First-principles data

Within r2SCAN, SiO2 (silicon dioxide) (Pnnm) is found to have a theoretical width of the largest electronic gap close to EF of 6.333 eV and a theoretical HOMO-LUMO energy gap ΔEHL of 6.333 eV. Measurements on SiO2 (quartz, P3121) find a band gap of 9.0 eV (approximate). A neutral Co-on-Nb antisite defect (next to 12 Co and 4 Nb) in ordered Ta0.25Nb0.75Co2 (P3m1) (supercell of 36 atoms) was studied in PBEsol, where its D(E) averaged from about 0.4 eV below to about 0.4 eV above EF equals 1.401 states/eV per atom, its electron spin polarization in an energy window around EF equals -11.73 %, its net spin magnetisation per cell equals 12.36 μB and its largest local spin magnetic moment μ_spin equals 1.076 μB. Within PBEsol+DMFT, a neutral vacancy on the Cr sublattice in PdCr2Te4 (I41/amd) (supercell of 28 atoms) is found to have a largest screened d-shell local moment in the paramagnetic phase of 3.420 μB and a largest unscreened (instantaneous) d-shell local moment of 3.632 μB. Ti3Cu2 (I4/mmm) was studied in PET-OMat-S (machine-learned potential), where its volume equals 14.9 Å3/atom.